Computed values

At the r2SCAN meta-GGA level, Ti5RhPt4 in P4/mmm shows a total magnetic moment per atom of 0.0 μ_B/atom.

At the r2SCAN meta-GGA level, Ti6Rh5Ga in Immm shows a total magnetic moment per atom of 0.0 μ_B/atom.